Calculated properties

When gaseous MoO2(OMe)2⁺ (doublet, cation of: dimethoxodioxomolybdenum) is calculated with ωB97X-D3(BJ), the highest Hirshfeld spin population on one lone O on the central Mo is 0.91 and the Hirshfeld spin population on each methoxo ligand is 0.